DFT results

The etch step (*Si)2SiI2 → the surface without it + SiI2(g) (SiI2 leaving; once the site has reacted with 1 HI) on Si(111):H (1 H per top Si) (1.15 nm² supercell) was studied in r2SCAN+rVV10 (remark: the saddle may be that of another motion), where its change Δp in the outward component of the cell's electric dipole moment from the starting surface to the activated complex equals 0.01 e Å.

Within LAK on r2SCAN geometries, an O atom (bonded to 3 In; 3.54 Å from the defect) at interstitial H (charge -1; as H on metal; nearest metals In at 2.0 Å, In at 2.1 Å, In at 2.1 Å, In at 2.4 Å and In at 4.0 Å) in non-crystalline In-Ga oxide of metal composition In:Ga = 3:1 (remark: such values missed their lab check; a learned potential made the glass; usually not the lowest form at this charge) is found to have a ¹⁷O quadrupolar coupling constant C_Q of 3.96 MHz.

Within LDA on r2SCAN+rVV10 geometries, a free-standing (100) slab of polar orthorhombic (Pca21) Hf₀.₅Zr₀.₅O₂ with 6 cation layers (spontaneous polarization along c, Hf/Zr/Hf/Zr plane sequence, top and bottom surfaces each with 1 H₂O added per 26 Å²) (remark: the same calculation in r2SCAN+rVV10 missed its lab check; the bare film is only metastable) is found to have an average adsorption energy E_ads per H₂O molecule, referenced to the clean slab (negative if favourable) of -2.436 eV.

A Zn atom (bonded to 4 O; 3.68 Å from the defect) at an O vacancy (charge +2; the missing O was bonded to 2 Ga and 1 Zn; nearest metals Ga at 1.8 Å, Zn at 2.5 Å, Ga at 2.6 Å, Ga at 2.7 Å and Ga at 3.4 Å) in amorphous Ga-Zn oxide (Ga:Zn = 1:1) was studied in HSE06 on r2SCAN geometries (remark: such values missed their lab check; a learned potential made the glass; includes a lasting rearrangement of the glass), where its ⁶⁷Zn quadrupolar coupling constant C_Q equals -14.9 MHz.